DFT-r2SCAN run on Mg5Ni (P-62m) finished: density of states within about 0.4 eV of the Fermi level = 0.424 states/eV per atom